First-principles data

Formula	Symmetry	Case	Functional	Remark	Result
aqueous oxidation of the Si-Si bond of SiH2(NH2)-SiH3 (a cluster model of silicon-rich nitride) by peracetic acid	-	3 more waters included explicitly, 1 mol dm⁻³ etchant, oxidation proceeds stepwise	PBE0-D3(BJ)/SMD//B3LYP-D4	this method missed its lab check; the change with temperature is unreliable; probably overstates the barrier, as another protonated group would leave first	log10 of the Eyring rate per bond in s⁻¹ (80 °C, 1 mol/L of etchant) 8.2
amorphous indium gallium oxide with an atomic In:Ga ratio of 1:1	-	O atom (bonded to 1 In and 2 Ga; 3.54 Å from the defect) at an O vacancy with one H 4.3 Å away (charge -1; as H on metal; the missing O was bonded to 1 In and 2 Ga; the metals nearest to the vacant site are Ga at 1.6 Å, Ga at 1.7 Å, In at 1.8 Å, Ga at 2.7 Å and Ga at 4.2 Å)	HSE06 on r2SCAN geometries	such values missed their lab check; a learned potential made the glass; metals trap two of the electrons, and in HSE06 such forms are almost never as stable as charge +1	quadrupole coupling C_Q of ¹⁷O 5.88 MHz
reaction cyclo[CCCCHCHCH]* → CCHCHCHCC* on Si/Ti-terminated C54-TiSi2(131) (axes a < b < c)	-	-	r2SCAN+rVV10//rev-vdW-DF2	not checked against measurements	reaction energy (each species adsorbed separately) -0.22 eV
Si impurity at the Ru(0001)/Ti(0001) CSL interface	-	area per solute 1.01 nm², surface cell ratio 16:13, relative rotation 13.9°, residual Ti strain 2.2% / 2.2%	RPBE	the same calculation in r2SCAN missed its lab check; an idealized interface, with no sites tried inside the Ti; a lower structure may exist; the conductor would break within itself first	Rice-Wang change in the work of separation per solute atom (negative if embrittling) (solute on the Ti fracture surface) 0.65 eV
(0001)-oriented β-Si₃N₄ capped with Cl and NH at respective areal densities of 6.0 and 6.0 per nm²	-	etch step (*N)2SiCl2 + HF(g) → (*N)SiCl2F + *NH (HF breaking the Si-N back bond; once the site has reacted with 1 HCl; the site also has a dative bond to *NH2), 1.50 nm² surface cell	r2SCAN+rVV10	this method missed its lab check on barriers; a barrierless path may exist; includes the relief of any strain from the step before	activation barrier (from the adsorbed state) 0.38 eV; transition-state energy (relative to the separated reactants) 0.43 eV; overall barrier (largest rise from any state to a later one) 0.43 eV
cubic BN (F-43m) doped with Si on 6.25% of the B sites (5.3×10²¹ cm⁻³)	-	neutral dopants on a regular lattice, r2SCAN cell of the dopant-free crystal	r2SCAN meta-GGA	not checked against measurements	change from spin-orbit coupling in the Fermi level's depth in the band (undoped host with as many electrons in rigid bands) 0.000 eV
monoclinic ZrO2	P21/c	La on Zr's site next to N on O's site, in its lowest form at each charge	r2SCAN meta-GGA	its two charges lie on unlike sites or axes; not checked against measurements	transition level above valence band (+1/0) 1.32 eV; pressure coefficient of the transition level's height above the valence band (+1/0) -23 meV/GPa; pressure coefficient of the transition level's depth below the conduction band (+1/0) 23 meV/GPa
aqueous conversion of [Sc(C2H4NO2)2(H2O)3]⁺ (capped octahedral, singlet, ligand bound by 2 amine N and 2 carboxyl O) to [Sc(C2H4NO2)2(H2O)4]⁺ (dodecahedral, singlet, ligand bound by 2 amine N and 2 carboxyl O)	-	balanced by liquid water; ligand, in any protonation state: glycinate	ωB97M-V/SMD//B3LYP-D4 with no outer waters	not checked against measurements	standard Gibbs energy change at 25 °C 7.3 kJ/mol
first intermediate in the aqueous oxidation of the Ge-Si bond of GeH2(OH)-SiH3 (a cluster model of SiGe) by H2O2 with HCl	-	3 further explicit waters, etchant at 1 mol/L, its parts already together, multistep oxidation; at this point: with the bond whole	B3LYP-D4/C-PCM	-	Ge-Si distance (bond to the leaving group) 2.682 Å
non-crystalline In–Ga–Zn oxide with [In]:[Ga]:[Zn] = 1:2:1	-	O atom (of a hydroxyl; neighbours Ga at 1.88 Å (which has 4 O), In at 2.11 Å (4 O); H at 1.005 Å; 1.0 Å from the defect) at interstitial H (charge +1; as a hydroxyl; nearest metals Ga at 2.4 Å, Ga at 2.5 Å, In at 2.6 Å, Ga at 2.7 Å and In at 3.0 Å)	LAK on r2SCAN geometries	such values missed their lab check; a learned potential made the glass	quadrupole coupling C_Q of ¹⁷O 5.16 MHz; field-gradient asymmetry η 0.65
a 3-atom Co cluster on Si(111), with one H on each top Si atom	-	lowest form found, including any reaction with the surface	rev-vdW-DF2	the same calculation in r2SCAN+rVV10 missed its lab check; an atom lies within the surface; the lowest form lies wholly beneath the top layer; it reacts with the surface, and a lower structure may well be missing	binding energy per atom against isolated adatoms (positive if bound) 0.57 eV
C on N's site with added H near the interface of Al2O3 on GaN(0001)	-	1.5 Å into the GaN from interface 1, the Ga face, (0001), of GaN against Al2O3	HISS	one site in one model; a metastable level in HSE06; includes a wider rearrangement of the stack; its depth differs with its charge; the same calculation in HSE06 missed its lab check	transition level above valence band of GaN (+4/+3) 1.02 eV; transition level above valence band of GaN (+3/+2) 1.40 eV; transition level above valence band of GaN (+2/+1) 0.53 eV
amorphous indium gallium oxide with an atomic In:Ga ratio of 1:2	-	O atom (bonded to 1 In and 2 Ga at 1.82 to 2.18 Å), quenched, defect-free, sample ID 4	r2SCAN meta-GGA	such values missed their lab check; a learned potential made the glass	quadrupole coupling C_Q of ¹⁷O 5.30 MHz; field-gradient asymmetry η 0.68
vacancy-compensated Hf-doped AlN in the layered hexagonal phase, kept flat, with 6.25% Hf and 2.08% vacancies per cation site	-	on a wurtzite-phase (0001) template at +2% epitaxial strain, single quasirandom Al₄₄Hf₃N₄₈ supercell	r2SCAN+rVV10	-	mean Bader charge of Al 2.52 e; mean Bader charge of Hf 2.34 e; mean Bader charge of N -2.46 e
Al₂SbAs	P4̄m2, No. 115	B at an interstitial site (Bᵢ), chemically ordered alloy, elemental reservoirs (Δμi = 0 for all species)	rev-vdW-DF2 with HSE06 band edges	a lower state may be missing; not checked against measurements	formation energy with Fermi level in mid gap 3.44 eV; most stable charge with Fermi level in mid gap 1 e
S-decorated O vacancy near the interface of amorphous HfO₂ on amorphous InGaZnO₄	-	at a depth of 0.8 Å in amorphous InGaZnO₄ from interface 1	r2SCAN meta-GGA	one site in one model; the glass itself may hold the carrier; the passivant doesn't stay bonded at the defect; includes a wider rearrangement of the stack; an unsure charge correction; the same calculation in HSE06 missed its lab check	transition level above valence band of amorphous InGaZnO4 (+6/+4) 0.72 eV